crystal  symmetry  system  method  change in volume [%]
Pb2SSe  R-3m  at 1 GPa  DFT-PBEsol  -1.685